orthorhombic ZnGeAsP (Pmc21) / HSE06 hybrid DFT / enthalpy of formation: -0.24 eV atom⁻¹
Cs2NiI6 (I4/mmm) / r2SCAN+rVV10 / enthalpy of formation: -0.87 eV atom⁻¹